Calculated properties

When the reaction Ge2H6(g) → Ge2H5* + H* (dissociative adsorption; Ge2H5 goes to the Ge atom and H to the Si atom) at the two atoms of one dimer (bare Si and bare Ge) on otherwise H-covered Si(001) with a (2×1) reconstruction (surface cell area 2.36 nm²) is calculated with r2SCAN+rVV10, the d(Ge–Ge) at the TS (bond formed) is 2.99 Å, the d(H–Si) at the TS (bond formed) is 1.58 Å, the transition-state interatomic distance of the Ge–H bond broken in the reaction is 1.88 Å and the lower bound on the TS imaginary frequency is 143 cm-1.

When the reaction GeH4(g) → GeH3* + H* (dissociative adsorption) at the two atoms of one dimer (bare Ge and bare Ge) on unpassivated, adsorbate-free Ge(001) surface, 2×1 (surface cell area 2.56 nm²) is calculated with r2SCAN+rVV10, the d(Ge–Ge) at the TS (bond formed) is 2.88 Å, the d(H–Ge) at the TS (bond formed) is 1.69 Å, the transition-state interatomic distance of the Ge–H bond broken in the reaction is 1.83 Å and the lower bound on the TS imaginary frequency is 302 cm-1.